First-principles data

Formula	Case	Theory	Remark	Result
4H-carborundum	complex of a boron dopant on a silicon site and a magnesium dopant on a silicon site, 4H polytype, charge 0, spin 3/2, on the quasi-cubic site of Si and the quasi-cubic site of Si, about C1 symmetry, nucleus: C with 1 B at 1.67 Å, 2 Si at 1.88 to 1.89 Å and 1 Mg at 2.12 Å, with the most spin	DD-PBE0 on HSE06 geometries	the ground state is unsure	isotropic ¹³C hyperfine coupling constant 17.0 MHz; b(¹³C) (where A∥ = a + 2b) 16.0 MHz; atomic spin population (Voronoi partitioning) 0.530 electrons
cubic diamond (carbon)	substitutional molybdenum impurity, charge +1, spin 1/2, about C2v symmetry, nucleus: C with 4 C at 1.52 to 1.55 Å, 3.91 Å from the atom with the most spin, mean of 4 alike	DFT-HSE06	-	isotropic ¹³C hyperfine coupling constant 2.16 MHz; b(¹³C) (where A∥ = a + 2b) 0.58 MHz; atomic spin population (Voronoi partitioning) 0.003 electrons; N_p↑ − N_p↓ in the atom's PAW sphere 0.001 electrons
cubic boron nitride	complex of a carbon dopant on a boron site and an oxygen dopant on a nitrogen site, charge +1, spin 1/2, about C3v symmetry, nucleus: C with 3 N at 1.44 Å, part of the defect and with the most spin	DD-PBE0 on HSE06 geometries	-	isotropic ¹³C hyperfine coupling constant 202 MHz; b(¹³C) (where A∥ = a + 2b) 86.2 MHz; atomic spin population (Voronoi partitioning) 0.683 electrons